Calculated properties

crystal & system & theory & remark & isotropic ¹³C hyperfine coupling a [MHz] & axial ¹³C hyperfine coupling b (A∥ = a + 2b) [MHz] \\
\hline
4H-SiC & O dopant on a C site (O_C), 4H polytype, charge +1, spin 1/2, on the hexagonal site of C, about Cs symmetry, nucleus: C with 4 Si at 1.85 to 1.88 Å, 1.85 Å from the atom with the most spin & r2SCAN on HSE06 geometries & in a test radical the isotropic part was over 25% off the all-electron value & 5.18 & 3.41 \\